Compound & Symmetry & Functional & Cell volume per atom [Å3/atom] \\
\hline
YPt2Al & P63/mmc & DFT-r2SCAN & 18.6 \\
Tl2BaNbBr8 & P2/m & r²SCAN+rVV10 & 35.4 \\